{"formula": "bulk InN (P63mc) in which silicon occupies 6.25% of the indium positions (impurity density 2.0×10²¹ cm⁻³)", "case": "periodic array of neutral dopants, at the undoped r2SCAN lattice", "xc": "r2SCAN meta-GGA", "remark": "the same calculation in HSE06 missed its lab check", "change from spin-orbit coupling in the optical effective mass (undoped host with as many electrons in rigid bands) [%]": 0.0}
{"formula": "monoclinic Ga2O3 (β phase, C2/m) with a substitutional Ta density of 9.5×10²⁰/cm³ (2.5% of the Ga lattice sites)", "case": "periodic array of neutral dopants, site beside 6 O, at the undoped r2SCAN lattice, site symmetry m", "xc": "r2SCAN meta-GGA", "remark": "the same calculation in HSE06 missed its lab check", "change from spin-orbit coupling in the optical effective mass (undoped host with as many electrons in rigid bands) [%]": 0.0}